According to r2SCAN molecular dynamics, a knocked-on aluminum atom in AlN (aluminum nitride) in P6₃mc (WZ, PKA coordinated by 4 N, 192 atoms, 0 K, [0.91 -0.22 -0.69 -1] recoil, 48° to a PKA→bonded neighbor vector, impact parameter b = 0.9 Å for N 4.3 Å downrange, single run, E_PKA = 42.8 eV) has an excess potential energy over the defect-free crystal at t = 3.22 fs of 2.99 eV, an excess potential energy over the defect-free crystal at t = 5.17 fs of 6.17 eV, an excess potential energy over the defect-free crystal at t = 7.2 fs of 8.50 eV, an excess potential energy over the defect-free crystal at t = 10.81 fs of 11.87 eV, an excess potential energy over the defect-free crystal at t = 16.38 fs of 14.57 eV and an excess potential energy over the defect-free crystal at t = 23.72 fs of 22.91 eV.
According to ωB97M-V//PBE0-D3(BJ), the gas-phase reaction Zr(NMe2)3(OMe) → ZrH(NMe2)3 + HCHO (remark: not checked against measurements) has a reaction enthalpy ΔH_r at T = 298 K of 249.5 kJ/mol, a Gibbs free energy of reaction at 298 K and 1 bar of 208 kJ/mol, a Gibbs free energy of reaction at 500 K and 1 bar of 177 kJ/mol and a Gibbs free energy of reaction at 700 K and 1 bar of 144 kJ/mol.
At the RPBE on rescaled r2SCAN geometries level, a free-standing 0.47 nm diameter [010] nanowire of IrSi in Pnma (4 atoms per repeat, as Ir2Si2) shows a density of states at the Fermi level of 0.479 states/(eV atom).
At the r2SCAN + a Boltzmann size-effect model level, FeB-type hafnium monosilicide ((011) single crystal, in-plane transport perpendicular to [011̄], fully diffuse surface scattering (p = 0)) (remark: not checked against measurements; its bulk resistivity comes from a calculation that missed its lab check) shows a ρ(295 K) of a square wire, w = h = 5 nm of 84.5 μΩ-cm, a ρ(295 K) of a square wire, w = h = 10 nm of 51.5 μΩ-cm and a ρ(295 K) of a square wire, w = h = 20 nm of 34.5 μΩ-cm.
According to r2SCAN+rVV10, the reaction Si-N + H2 → Si-H + H-N of one molecule with one Si-N bond in amorphous SiOCN with 11 at.% H (Si₄₀O₄₀N₁₈C₁₀H₁₄ model) (at one 1.73 Å bond chosen for a low-energy saddle point, where the attacked Si has 2 O, 1 N and 1 C neighbours and the leaving N has 3 Si, its other bonds lying at 107° and 135° to this one) (remark: the glass is a bond-switching model; the attacked bond doesn't fully break) has a ZPE correction to ΔE_rxn (relative to the separated gas molecule and glass) of 0.28 eV.
According to r2SCAN+rVV10, HfI4 adsorbed on methylated amorphous SiO2 (a model of SiOCH), with 2.8 Si-CH3 and 1.4 OH per nm² (1.45 nm² cell) (remark: not checked against measurements; one patch of a glass that a learned potential made; the slab may have a lower form) has a molecular adsorption energy (negative if bound) of -0.92 eV.
At the ωB97X-D3(BJ) level, the gas-phase oxidative addition Rh(C2H4)Cp + Si2H6 → Rh(C2H4)(SiH3)2Cp shows an atomic charge of Rh in the first reactant from Hirshfeld population analysis of 0.31 e, a d(Si–Si) of the reacting bond in the second reactant of 2.33 Å, a MBO(Si–Si) for the reacting bond in the second reactant of 0.95 and a Hirshfeld stockholder charge on the Si atom where the second reactant reacts of 0.2 e.
According to HSE06 on r2SCAN geometries, slip by 1/2[1-10] on (111) in Si in Fd-3m (in the glide set) (remark: not checked against measurements; the cell has little or no gap) has an unstable stacking energy, atoms relaxed only perpendicular to the fault plane of 4871 mJ/m².